With r²SCAN, we obtain for LiTiPd2 [I4/mmm, tetragonal] a magnetization M of 0.00 μ_B/atom.
Calculations on Sc2Ir3AuZn2 [P4/mmm, tetragonal] with GGA-PBEsol yield a magnetization M of 0.00 μ_B/atom.
With GGA-PBEsol, we obtain for Rh2Al3P [P-4m2] a magnetization M of 0.00 μ_B/atom.
Calculations on NaAlSeS [Ima2, orthorhombic] with r2SCAN+rVV10 yield a magnetization M of 0.00 μ_B/atom.
With HSE, we obtain for ordered Mg0.25Cd0.75O [Pmn21, orthorhombic] a magnetization M of 0.00 μ_B/atom.
With r2SCAN+D4, we obtain for tetradymite-type Hf2PTe2 [R-3m, rhombohedral] a magnetization M of 0.00 μ_B/atom.
Calculations on Ni2MnO4 [Cmmm, orthorhombic] with r²SCAN yield a magnetization M of 0.43 μ_B/atom.
With GGA-PBEsol, we obtain for rock-salt ThC [Fm-3m] a magnetization M of 0.00 μ_B/atom.